DFT results

Formula & Space group & Case & Method & Work function [eV] \\
\hline
Ni$_2$PdP & I$\bar{4}$, no. 82 & (100) surface, no spin & r²SCAN & 4.77 \\
Zr$_2$Fe$_3$Si & P6$_3$/mmc, no. 194 & (21$\bar{3}$0) surface & r²SCAN & 3.86 \\